- a free-standing (100) film of 6 cation layers cut from β (C2/m) Ga2O3, indexed on a 12.2 × 3.0 × 5.8 Å cell, at -2% biaxial strain, bare: r2SCAN+rVV10 (remark: not checked against measurements) longitudinal in-plane stress along the cell's 2.98 Å side in an equally strained bulk crystal (tension taken as positive) -6.04 GPa, bulk in-plane stress normal to the 2.98 Å cell axis at the film's strain (negative if compressive) -4.68 GPa, magnitude of σxy in the identically strained bulk (x along the 2.98 Å cell edge, y in-plane) 0.00 GPa, surface excess stress parallel to the cell edge of length 2.98 Å (positive values indicate tension) 3.04 N/m, τ⊥ (surface stress normal to the 2.98 Å cell edge, tension positive) 0.94 N/m, absolute shear surface stress along the 2.98 Å lattice vector 0.00 N/m